First-principles data

| compound | symmetry | functional | result |
|---|---|---|---|
| Fe3As | Pm-3n | r2SCAN | volume 12.4 Å³ per atom |
| CoPt3 | Cmmm | PBEsol+DMFT | largest lasting moment of a d shell in the paramagnet 1.785 μB; largest instantaneous moment of a d shell 1.961 μB |